Simulation summary

Formula, Space group, Functional, Wavelength (dip in reflectance) [nm], Reflectance (dip in reflectance) [%]
Y4CoAu3, P4/mmm, r2SCAN meta-GGA, 480, 34